Calculated properties

* TaNb3C4 (No. 221): PET-MAD-S 1.6 (machine-learned potential) (remark: without LO-TO splitting) highest zone-center phonon frequency 481 cm-1
* Nb7Pb (No. 139): MACE-MPA-0 (machine-learned potential) (remark: without LO-TO splitting) highest zone-center phonon frequency 197 cm-1
* Cd3PCl3 (No. 6): PET-OMat-S (machine-learned potential) (remark: without LO-TO splitting) highest zone-center phonon frequency 336 cm-1
* BaCa2ZnSi2O8 (No. 164): rigid-ion Morse (force field) (remark: without LO-TO splitting) highest zone-center phonon frequency 977 cm-1
* Na4GaI5 (No. 12): PET-OMat-S (machine-learned potential) (remark: without LO-TO splitting) highest zone-center phonon frequency 139 cm-1
* CuGa2PS2 (I-4m2): MACE-MPA-0 (machine-learned potential) (remark: without LO-TO splitting) highest zone-center phonon frequency 335 cm-1
* Rh2AgGe (No. 225): SevenNet-0 (machine-learned potential) (remark: without LO-TO splitting) highest zone-center phonon frequency 180 cm-1
* Ga2TeSe (P63mc), +1.6% biaxial strain in the (0001) plane: r2SCAN+D3(BJ) (remark: without LO-TO splitting) highest zone-center phonon frequency 294 cm-1
* C3H6N8O6 (No. 2), under 2 GPa: rVV10 (remark: doubtful: the cell isn't fully relaxed; without LO-TO splitting) highest zone-center phonon frequency 3454 cm-1
* C12H8N2Se4 (No. 2): rVV10 (remark: without LO-TO splitting) highest zone-center phonon frequency 3115 cm-1
* PdSiSe (No. 29): PBEsol (remark: without LO-TO splitting) highest zone-center phonon frequency 379 cm-1
* MgY2Pd3 (No. 123): PET-OMat-S (machine-learned potential) (remark: without LO-TO splitting) highest zone-center phonon frequency 254 cm-1
* TaGe (No. 194): r2SCAN (remark: without LO-TO splitting) highest zone-center phonon frequency 296 cm-1
* C15 HfW2 (No. 227): HSE06 (remark: without LO-TO splitting) highest zone-center phonon frequency 266 cm-1
* La3LuCu4Sn2 (Amm2): PET-OMat-S (machine-learned potential) (remark: without LO-TO splitting) highest zone-center phonon frequency 200 cm-1
* nickel disilicide (NiSi2) (No. 225), +1.5% equibiaxial strain in (001): SevenNet-l3i5 (machine-learned potential) (remark: without LO-TO splitting) highest zone-center phonon frequency 299 cm-1